Formula, System, Theory, Remark, Result
free-standing (112) slab of tetragonal (P42/nmc) HfO2 with 8 cation layers, "Miller indices referred to a 3.6 × 3.6 × 5.2 Å cell, 1 NH3 adsorbed per 36 Å² surface cell on each side", LDA on r²SCAN+rVV10 geometries, not checked against measurements; it may have no barrier to the lower form; sensitive to the arrangement of H; only metastable, vacuum-level difference ΔE_vac between the two sides (absolute value) 0.09 eV
freestanding (001)-oriented rutile GeO2 (P42/mnm) film 10 cation layers thick, "2×2 lateral supercell (A = 78 Å²), top and bottom surfaces each carrying 8 H2O", r²SCAN on r²SCAN+rVV10 geometries, not checked against measurements; sensitive to the arrangement of H, vacuum-level difference ΔE_vac between the two sides (absolute value) 0.00 eV
"unsupported thin film of zincblende ZnO (F-43m) cut parallel to (110), 10 cation layers thick", "indexed with a = 4.5 Å, b = 4.5 Å, c = 4.5 Å, (2×2) slab, each surface with 6 adsorbed H2O per 58 Å²", r²SCAN+rVV10, not checked against measurements; sensitive to the arrangement of H, "vacuum-level difference ΔE_vac between the two sides (absolute value) 0.01 eV; ionisation potential shift relative to the clean slab (measured from the bulk valence band maximum, averaged over the two faces) -0.99 eV"
Pca2_1 ZrO2 (010) slab in vacuum (6 cation layers), "polar along c, each face carrying 4 H2O per 27 Å² surface cell", r²SCAN+rVV10, not checked against measurements; some molecules are loosely bound and turn easily; sensitive to the arrangement of H, vacuum-level difference ΔE_vac between the two sides (absolute value) 0.02 eV
M-phase (P21/c) Hf0.5Zr0.5O2 (001) film with 6 layers of metal ions and vacuum on both sides, "Hf planes alternating with Zr planes, H2O coverage: 3 per 27 Å² cell on each face", LDA on r²SCAN+rVV10 geometries, not checked against measurements; some molecules are loosely bound and turn easily; sensitive to the arrangement of H, vacuum-level difference ΔE_vac between the two sides (absolute value) 1.18 eV